{"formula": "a-In–Ga–Zn–O with cation ratio In:Ga:Zn = 2:1:1", "case": "O atom (bonded to 2 In, 1 Ga and 1 Zn at 1.88 to 2.42 Å), quenched, defect-free, sample ID 6", "xc": "LAK on r²SCAN geometries", "remark": "such values missed their lab check; a learned potential made the glass", "quadrupole coupling C_Q of ¹⁷O [MHz]": -1.35}
{"formula": "low-density amorphous InGaZnO4 (4.75 g/cm³)", "case": "O atom (bonded to 2 Ga and 1 Zn at 1.81 to 1.93 Å), quenched, defect-free, sample ID 1", "xc": "r2SCAN", "remark": "such values missed their lab check; a learned potential made the glass", "quadrupole coupling C_Q of ¹⁷O [MHz]": 5.11, "field-gradient asymmetry η": 0.28}
{"formula": "amorphous In-Ga-Zn oxide (In:Ga:Zn = 1:4:1)", "case": "O atom (bonded to 2 Ga and 2 Zn; to 2 Ga and 1 Zn without the defect; 3.12 Å from the defect) at an O vacancy holding two H (charge +2; as one H on metal and a hydroxyl; the missing O was bonded to 1 In and 2 Ga; nearest metals Ga at 1.6 Å, Ga at 2.0 Å, In at 2.6 Å, Ga at 3.2 Å and Ga at 3.3 Å)", "xc": "r2SCAN", "remark": "such values missed their lab check; a learned potential made the glass", "quadrupole coupling C_Q of ¹⁷O [MHz]": -3.78, "field-gradient asymmetry η": 0.14}
{"formula": "amorphous In-Ga oxide (In:Ga = 1:5)", "case": "O atom (bonded to 2 Ga; to 1 In and 2 Ga without the defect; 2.36 Å from the defect) at an O vacancy (charge +2; the missing O was bonded to 3 Ga; nearest metals Ga at 2.0 Å, Ga at 2.2 Å, Ga at 2.3 Å, Ga at 3.2 Å and Ga at 3.9 Å)", "xc": "r2SCAN", "remark": "such values missed their lab check; a learned potential made the glass", "quadrupole coupling C_Q of ¹⁷O [MHz]": -5.98, "field-gradient asymmetry η": 0.85}
{"formula": "a-In–Ga–Zn–O with cation ratio In:Ga:Zn = 4:1:1", "case": "O atom (bonded to 4 In; 3.01 Å from the defect) at an O vacancy (charge +2; the missing O was bonded to 3 In and 1 Zn; nearest metals In at 2.4 Å, In at 2.4 Å, In at 2.5 Å, Zn at 2.5 Å and Zn at 3.2 Å)", "xc": "HSE06 on r²SCAN geometries", "remark": "such values missed their lab check; a learned potential made the glass", "quadrupole coupling C_Q of ¹⁷O [MHz]": 0.82}
{"formula": "amorphous indium-gallium oxide (3:1 In:Ga)", "case": "O atom (bonded to 3 In and 1 Ga; 3.18 Å from the defect) at an O vacancy (charge 0; the missing O was bonded to 3 In and 1 Ga; nearest metals Ga at 1.6 Å, In at 1.9 Å, In at 2.4 Å, In at 2.5 Å and In at 3.7 Å)", "xc": "HSE06 on r²SCAN geometries", "remark": "such values missed their lab check; a learned potential made the glass; the sign means little, as η is near 1", "quadrupole coupling C_Q of ¹⁷O [MHz]": 2.86}
{"formula": "amorphous indium-zinc oxide (5:1 In:Zn)", "case": "O atom (bonded to 3 In; 2.91 Å from the defect) at an O vacancy (charge +2; the missing O was bonded to 4 In; nearest metals In at 2.3 Å, In at 2.5 Å, In at 2.6 Å, In at 2.7 Å and Zn at 3.2 Å)", "xc": "r2SCAN", "remark": "such values missed their lab check; a learned potential made the glass", "quadrupole coupling C_Q of ¹⁷O [MHz]": 4.53, "field-gradient asymmetry η": 0.60}
{"formula": "a-In–Ga–Zn–O with cation ratio In:Ga:Zn = 10:1:1", "case": "O atom (bonded to 3 In and 1 Ga; 3.24 Å from the defect) at interstitial H (charge -1; as H on metal; nearest metals In at 2.0 Å, In at 2.0 Å, In at 2.5 Å, In at 3.0 Å and Zn at 3.1 Å)", "xc": "HSE06 on r²SCAN geometries", "remark": "such values missed their lab check; a learned potential made the glass; usually not the lowest form at this charge", "quadrupole coupling C_Q of ¹⁷O [MHz]": 2.22}
{"formula": "amorphous indium-gallium oxide (1:2 In:Ga)", "case": "O atom (bonded to 2 In and 2 Ga at 1.88 to 2.39 Å), quenched, defect-free, sample ID 1", "xc": "r2SCAN", "remark": "such values missed their lab check; a learned potential made the glass", "quadrupole coupling C_Q of ¹⁷O [MHz]": -2.74, "field-gradient asymmetry η": 0.39}
{"formula": "a-In–Ga–Zn–O with cation ratio In:Ga:Zn = 2:3:1", "case": "O atom (bonded to 1 In, 1 Ga and 2 Zn; to 1 In, 1 Ga and 1 Zn without the defect; 2.85 Å from the defect) at an O vacancy (charge +2; the missing O was bonded to 2 Ga and 1 Zn; nearest metals Zn at 1.6 Å, Ga at 2.4 Å, Ga at 2.7 Å, Zn at 3.5 Å and Ga at 3.5 Å)", "xc": "LAK on r²SCAN geometries", "remark": "such values missed their lab check; a learned potential made the glass", "quadrupole coupling C_Q of ¹⁷O [MHz]": -1.34}
{"formula": "amorphous gallium-zinc oxide (2:1 Ga:Zn)", "case": "O atom (bonded to 2 Ga and 1 Zn; 3.92 Å from the defect) at interstitial H (charge +1; as a hydroxyl; nearest metals Ga at 2.4 Å, Zn at 2.5 Å, Ga at 2.7 Å, Ga at 2.8 Å and Zn at 2.8 Å)", "xc": "LAK on r²SCAN geometries", "remark": "such values missed their lab check; a learned potential made the glass", "quadrupole coupling C_Q of ¹⁷O [MHz]": 3.49}
{"formula": "amorphous indium-zinc oxide (1:1 In:Zn)", "case": "O atom (bonded to 4 In; 2.80 Å from the defect) at interstitial H (charge -1; as H on metal; nearest metals Zn at 1.8 Å, In at 1.9 Å, Zn at 2.0 Å, Zn at 3.0 Å and In at 3.1 Å)", "xc": "HSE06 on r²SCAN geometries", "remark": "such values missed their lab check; a learned potential made the glass; it may ionize in a larger cell; usually not the lowest form at this charge", "quadrupole coupling C_Q of ¹⁷O [MHz]": -2.25}
{"formula": "a-Ga2O3", "case": "O atom (bonded to 3 Ga; 3.38 Å from the defect) at interstitial H (charge +1; as a hydroxyl; nearest metals Ga at 2.3 Å, Ga at 2.3 Å, Ga at 2.8 Å, Ga at 2.8 Å and Ga at 3.2 Å)", "xc": "r2SCAN", "remark": "such values missed their lab check; a learned potential made the glass", "quadrupole coupling C_Q of ¹⁷O [MHz]": 5.96, "field-gradient asymmetry η": 0.17}
{"formula": "amorphous gallium-zinc oxide (1:1 Ga:Zn)", "case": "O atom (bonded to 2 Ga and 1 Zn; 2.69 Å from the defect) at interstitial H (charge -1; as H on metal; nearest metals Zn at 1.7 Å, Zn at 1.9 Å, Ga at 2.4 Å, Ga at 3.2 Å and Zn at 3.3 Å)", "xc": "HSE06 on r²SCAN geometries", "remark": "such values missed their lab check; a learned potential made the glass; usually not the lowest form at this charge", "quadrupole coupling C_Q of ¹⁷O [MHz]": 4.73}
{"formula": "a-In–Ga–Zn–O with cation ratio In:Ga:Zn = 3:1:2", "case": "O atom (bonded to 1 In, 2 Ga and 1 Zn at 1.86 to 2.19 Å), quenched, defect-free, sample ID 1", "xc": "LAK on r²SCAN geometries", "remark": "such values missed their lab check; a learned potential made the glass; the sign means little, as η is near 1", "quadrupole coupling C_Q of ¹⁷O [MHz]": 3.04}
{"formula": "a-In–Ga–Zn–O with cation ratio In:Ga:Zn = 1:3:2", "case": "O atom (bonded to 1 In and 2 Ga; 2.82 Å from the defect) at interstitial H (charge -1; as H on metal; nearest metals Zn at 1.8 Å, In at 1.9 Å, Ga at 2.7 Å, In at 3.2 Å and Ga at 3.2 Å)", "xc": "r2SCAN", "remark": "such values missed their lab check; a learned potential made the glass; usually not the lowest form at this charge", "quadrupole coupling C_Q of ¹⁷O [MHz]": -5.26, "field-gradient asymmetry η": 0.66}
{"formula": "a-In–Ga–Zn–O with cation ratio In:Ga:Zn = 4:2:3", "case": "O atom (bonded to 2 In and 1 Ga; 2.52 Å from the defect) at an O vacancy holding one H (charge +1; as H on metal; the missing O was bonded to 2 In and 1 Ga; nearest metals Ga at 1.6 Å, In at 2.1 Å, In at 2.9 Å, In at 3.1 Å and Ga at 3.2 Å)", "xc": "HSE06 on r²SCAN geometries", "remark": "such values missed their lab check; a learned potential made the glass", "quadrupole coupling C_Q of ¹⁷O [MHz]": 4.80}
{"formula": "amorphous In-Ga-Zn oxide (In:Ga:Zn = 5:1:6)", "case": "O atom (bonded to 1 In and 3 Zn; 3.06 Å from the defect) at an O vacancy (charge +2; the missing O was bonded to 1 In, 1 Ga and 2 Zn; nearest metals Zn at 2.0 Å, Ga at 2.1 Å, In at 2.3 Å, Zn at 2.8 Å and Zn at 3.0 Å)", "xc": "r2SCAN", "remark": "such values missed their lab check; a learned potential made the glass", "quadrupole coupling C_Q of ¹⁷O [MHz]": 1.58, "field-gradient asymmetry η": 0.36}
{"formula": "a-In–Ga–Zn–O with cation ratio In:Ga:Zn = 5:1:3", "case": "O atom (bonded to 2 In and 2 Zn; 3.99 Å from the defect) at an O vacancy (charge +2; the missing O was bonded to 3 In; nearest metals In at 2.3 Å, In at 2.6 Å, In at 2.6 Å, Zn at 2.9 Å and In at 2.9 Å)", "xc": "LAK on r²SCAN geometries", "remark": "such values missed their lab check; a learned potential made the glass", "quadrupole coupling C_Q of ¹⁷O [MHz]": 2.60}
{"formula": "amorphous In-Zn oxide (In:Zn = 1:2)", "case": "O atom (bonded to 2 In and 2 Zn; 2.60 Å from the defect) at an O vacancy holding two H (charge 0; as two H on metals; the missing O was bonded to 4 In; nearest metals In at 2.3 Å, In at 2.6 Å, In at 2.6 Å, In at 2.8 Å and Zn at 3.0 Å)", "xc": "LAK on r²SCAN geometries", "remark": "such values missed their lab check; a learned potential made the glass; the sign means little, as η is near 1", "quadrupole coupling C_Q of ¹⁷O [MHz]": -2.43}
{"formula": "amorphous In-Ga-Zn oxide (In:Ga:Zn = 2:2:1)", "case": "O atom (bonded to 3 In and 1 Ga; 3.79 Å from the defect) at interstitial H (charge -1; as H on metal; nearest metals Zn at 1.9 Å, In at 1.9 Å, In at 2.1 Å, In at 3.2 Å and In at 3.3 Å)", "xc": "r2SCAN", "remark": "such values missed their lab check; a learned potential made the glass; usually not the lowest form at this charge", "quadrupole coupling C_Q of ¹⁷O [MHz]": -2.77, "field-gradient asymmetry η": 0.46}
{"formula": "amorphous In-Ga-Zn oxide (In:Ga:Zn = 1:1:4)", "case": "O atom (bonded to 2 In and 1 Zn; 3.05 Å from the defect) at an O vacancy holding two H (charge 0; as two H on metals; the missing O was bonded to 1 In and 3 Zn; nearest metals Zn at 1.9 Å, Zn at 2.1 Å, Zn at 2.3 Å, In at 2.6 Å and Zn at 3.1 Å)", "xc": "r2SCAN", "remark": "such values missed their lab check; a learned potential made the glass", "quadrupole coupling C_Q of ¹⁷O [MHz]": 5.34, "field-gradient asymmetry η": 0.80}
{"formula": "amorphous In-Ga-Zn oxide (In:Ga:Zn = 1:2:1)", "case": "O atom (bonded to 1 In, 1 Ga and 1 Zn at 1.86 to 2.15 Å), defect-free, quenched sample 2", "xc": "HSE06 on r²SCAN geometries", "remark": "such values missed their lab check; a learned potential made the glass", "quadrupole coupling C_Q of ¹⁷O [MHz]": 5.12}
{"formula": "amorphous In-Ga-Zn oxide (In:Ga:Zn = 1:1:2)", "case": "O atom (bonded to 2 In, 1 Ga and 1 Zn at 1.85 to 2.38 Å), defect-free, quenched sample 5", "xc": "r²SCAN with semicore states", "remark": "such values missed their lab check; a learned potential made the glass", "quadrupole coupling C_Q of ¹⁷O [MHz]": 3.42}